Simulation summary

Q: What does DFT-HSE06 give for Li_Si in NbPdSi (Pnma) (25% Li)?
A: The DOS within ~0.4 eV of E_F is 0.398 states/eV per atom.

Q: What does DFT-PBEsol give for V_Ba^× in Ba2PdCu3Sb4 (P-4m2) (30-atom cell)?
A: The DOS within ~0.4 eV of E_F is 0.424 states/eV per atom.

Q: What does r²SCAN+SOC give for Cd_Sn (6-fold site) in Nb10Sn7 (P-31m) (1 in 14)?
A: The DOS within ~0.4 eV of E_F is 0.549 states/eV per atom.

Q: What does HISS give for L12 Pt3In?
A: The DOS within ~0.4 eV of E_F is 0.538 states/eV per atom.

Q: What does DFT-HSE06 give for a neutral In interstitial in Y3PtAuAgIn3 (P3) (27-atom cell)?
A: The DOS within ~0.4 eV of E_F is 0.268 states/eV per atom.

Q: What does r²SCAN+SOC give for Hf_Zr in Zr2Ti2VN5 (R-3m) (1 in 8) (remark: doubtful: the cells may differ in a second way, such as a distortion that only some of them made, so their differences needn't come from the stated change)?
A: The DOS within ~0.4 eV of E_F is 0.441 states/eV per atom.

When Mn3Ge (P63/mmc) is measured, the ordered moment is 2.4 μB (D0_19, for Mn, 77 K, composition Mn3.4Ge).
Q: What does DFT-PBEsol give for Mn3Ge (P63/mmc)?
A: The DOS within ~0.4 eV of E_F is 1.237 states/eV per atom, the spin polarization P close to the Fermi level is 39.25 % and the max. atomic spin moment m_s is 1.461 μB.

Task: estimate the OFR2 result for Ag_Sn^× (next to 12 Cu) in AgCu8Sn3 (C2) (48-atom cell).
Answer: DOS within ~0.4 eV of E_F 0.277 states/eV per atom

Q: What does r²SCAN-L give for Cl_C (site 5 of 7) in Ti3TaNb3C7 (R3m) (3.57% Cl) (remark: doubtful: the average over energy may be far from the value at the Fermi level itself, and can even change the other way)?
A: The DOS within ~0.4 eV of E_F is 0.296 states/eV per atom.

Q: What does DFT-r2SCAN give for CaTi2O4 (Cmcm) (remark: doubtful: the average over energy may be far from the value at the Fermi level itself, and can even change the other way)?
A: The DOS within ~0.4 eV of E_F is 0.419 states/eV per atom.

Q: What does N12 give for Ba6PdAg5 (Cmmm)?
A: The DOS within ~0.4 eV of E_F is 0.795 states/eV per atom.

Q: What does DFT-PBEsol give for P_Se in CuTeSe (P213) (12.5% P)?
A: The DOS within ~0.4 eV of E_F is 0.607 states/eV per atom.